DFT results

We ran r2SCAN+rVV10 on Ni2CuAuSe8 (C2/m) (at the lattice parameters of Ni2CuAuTe8) and found that its mean distance to the nearest neighbour is 2.413 Å and its mean distance from the Se site to its 3 nearest neighbours is 2.488 Å.

We ran r²SCAN on PtPdNi2SiGe3 (Pm) ([001] axis strained by -2.4%, remaining dimensions unchanged) and found that its mean distance to the nearest neighbour is 2.354 Å, its shortest distance from Ge to its first shell of neighbours is 2.310 Å and its longest distance from Ge to its first shell of neighbours is 2.759 Å.